| compound | case | method | remark | result |
|---|---|---|---|---|
| In2O3 in the amorphous state | metal with a share of the trapped electrons at an O vacancy holding one H (charge -1; with two electrons trapped on metals) | HSE06 ΔSCF on r2SCAN geometries | not checked against measurements; a learned potential made the glass; most sites may ionize in a larger cell; some sites aren't minima in HSE06; some sites include a lasting rearrangement of the glass; most sites are probably less stable than at charge +1 | 1σ width of the In 3d core-level shift (CLS) distribution for the 17 sites where that species is In 0.25 eV |
| amorphous In-Ga-Zn oxide (In:Ga:Zn = 2:1:1) | nearest metal to an H on metal at interstitial H (charge -1) | LAK ΔSCF on r2SCAN geometries | not checked against measurements; a learned potential made the glass; some sites aren't minima in HSE06; some sites include a lasting rearrangement of the glass; most sites probably have a lower form | 1σ width of the In 3d core-level shift (CLS) distribution for the 14 sites where that species is In 0.24 eV |
| amorphous In-Zn oxide (In:Zn = 1:1) | metal atom (of those within 4 Å) whose 1s level changes most at interstitial H (charge +1) | r2SCAN ΔSCF | not checked against measurements; a learned potential made the glass; some sites include a lasting rearrangement of the glass | 1σ width of the In 3d core-level shift (CLS) distribution for the 14 sites where that species is In 0.15 eV |
| a-In-Ga-O (cation ratio In:Ga = 1:1) | nearest metal to an H on metal at an O vacancy holding one H (charge -1; with two electrons trapped on metals) | LAK ΔSCF on r2SCAN geometries | not checked against measurements; a learned potential made the glass; most sites may ionize in a larger cell; some sites aren't minima in HSE06; most sites are probably less stable than at charge +1 | 1σ width of the In 3d core-level shift (CLS) distribution for the 12 sites where that species is In 0.24 eV |
| amorphous In-Ga-Zn oxide (In:Ga:Zn = 3:1:2) | nearest metal to an H on metal at an O vacancy holding two H (charge +2) | LAK ΔSCF on r2SCAN geometries | not checked against measurements; a learned potential made the glass; some sites include a lasting rearrangement of the glass | 1σ width of the In 3d core-level shift (CLS) distribution for the 4 sites where that species is In 0.28 eV |